Zn3CdHgSeTe4 [Pm] / DFT-PBEsol / volume 29 Å³ per atom
SeTe [#12], +2% biaxial strain in the (001) plane, other dimensions held / MN12-SX / theoretical band gap 0.0 eV; vs experiment: unstrained Se0.5Te0.5 (alloy, P3121): optical gap = 0.75 eV (approximate, nominal composition, optical absorption)
hexachlorobenzene (perchlorobenzene) / HSE06+D3 (remark: doubtful) / electron effective mass 2.78 electron masses
VMoGe3As [#8] / r2SCAN+SOC / formation energy -0.1 eV per atom
CSi5 [#155], -0.5% biaxial strain in the (0001) plane / DFT (r2SCAN) / energy relative to the unstrained cell 0.830 meV/atom / mean in-plane stress, positive in tension -1.593 GPa
Li9BiSb2 [#71] / DFT (r2SCAN) / volume 18 Å³ per atom
BaIn4Bi2 [#12] / hybrid DFT (HSE06) / density of states within about 0.2 eV of the Fermi level 0.434 states/eV per atom
MgInCl5 [Immm] / MS2 / volume 27 Å³ per atom
In2Al3PAs4 [Imm2], +2% biaxial strain in the (001) plane / hybrid DFT (HSE06) / theoretical band gap 1.9 eV
TlGaSeTe [P-6m2] / MACE-MPA-0+D3(BJ) (machine-learned potential) / volume 29 Å³ per atom
copper(II) hexafluorozirconate [#163] / SevenNet-l3i5 (machine-learned potential) / lowest optical phonon at the zone centre (negative if imaginary) -86.04 cm⁻¹
In5AlN6 [#6] / PET-MAD-S 1.6 (machine-learned potential) / formation energy -0.3 eV per atom